| formula | symmetry | system | method | remark | result |
|---|---|---|---|---|---|
| SrGeN$_{2}$(001) surface | P2$_{1}$/c | slab thickness = 10.5 Å | optB88-vdW | doubtful: it includes the strain energy of another functional's geometry | surface energy 1.34 J/m^2 |
| Ga$_{2}$Te$_{5}$ | Cmc2$_{1}$ | two-dimensional crystal, 1 ML | HSE06+D3 | - | cleavage energy E$_{cl}$ 0.21 J/m^2 |
| Mo$_{2}$W$_{2}$TaSi$_{10}$ | I4/mmm | - | vdW-DF3-opt1 | doubtful: it includes the strain energy of another functional's geometry | E$_{form}$ -0.41 eV atom⁻¹ |
| AlZn$_{3}$Y$_{4}$ | R$\bar{3}$m | - | LDA | - | electronic density of states near the Fermi level (within about 0.4 eV) 0.835 states/eV per atom |
| AlPt$_{5}$(010) surface | Cmmm | slab thickness = 11.7 Å | r2SCAN | doubtful | electronic density of states near the Fermi level (within about 0.2 eV) 0.734 states/eV per atom |
| AlNb$_{2}$C MAX phase | - | - | BEEF-vdW | - | electronic density of states near the Fermi level (within about 0.4 eV) 0.383 states/eV per atom |
| Al$_{8}$Cu$_{3}$Ag$_{2}$ | Cmmm | In-for-Ag substitution, site fraction 1/4 | r2SCAN | - | lattice parameter a 8.232 Å; b lattice parameter 12.73 Å; c 4.116 Å; mean distance between the dopant and its 8 nearest neighbours 2.746 Å; relative change in mean atomic volume 3.089 % |
| Y$_{2}$NCl$_{3}$ | Pbcn | - | r2SCAN | - | calculated max. energy gap near E$_{F}$ 4.084 eV; calculated HOMO-LUMO energy gap ΔE$_{HL}$ 4.084 eV |
| IrRaNaH$_{6}$ | F$\bar{4}$3m | neutral O at an interstitial site, supercell size: 36 atoms, reference: pure elements | r2SCAN | doubtful | E$_{form}$ 2.42 eV |
| Sn$_{2}$Si$_{5}$Ge$_{7}$ | P1 | neutral Ge vacancy defect (site 7 of 7), supercell size: 28 atoms, reference: pure elements | HSE06 | doubtful: it includes the strain energy of another functional's geometry | E$_{form}$ 2.78 eV |
| PtScMg | Pnma | neutral Pt vacancy defect, supercell size: 24 atoms, reference: pure elements | PBEsol | - | E$_{form}$ 2.89 eV |
| Ga$_{9}$Ir$_{2}$Ba | P6/mmm | - | r2SCAN | - | lattice parameter a 8.130 Å; c 4.027 Å |